First-principles data

* freestanding HfO2 membrane with (110) faces and 8 cation layers, derived from the tetragonal P42/nmc polymorph, top and bottom surfaces each with 2 H2O added per 26 Å², Miller indices of the 3.6 × 3.6 × 5.2 Å cell: one-shot HSE06 on r²SCAN+rVV10 orbitals and geometries (remark: the same calculation in r2SCAN+rVV10 missed its lab check; the bare film is only metastable; it may have no barrier to the lower form; only metastable) ΔE per adsorbed H2O with respect to the clean film (negative when adsorption is favored) -1.489 eV
* unsupported 6-cation-layer (010) slab cleaved from ferroelectric o-ZrO2 (Pca21), polar c axis, coverage of 1 HF per 27 Å² on each face: LDA on r²SCAN+rVV10 geometries (remark: not checked against measurements; the bare film is only metastable) ΔE per adsorbed HF with respect to the clean film (negative when adsorption is favored) -2.489 eV
* a free-standing (101) film of 8 cation layers cut from polar orthorhombic (Pca21) Hf0.5Zr0.5O2, polar axis c, Hf and Zr in alternate planes, with 2 × (OH⁻ added on the positive face and H⁺ added on the negative face) per 37 Å² cell: LDA on r²SCAN+rVV10 geometries (remark: not checked against measurements; includes the effect of the field from its faces' net charge; the bare film is only metastable; it may have no barrier to the lower form; only metastable) formation energy per pair of surface charges from the clean film and H2O (negative when energetically favoured) -2.087 eV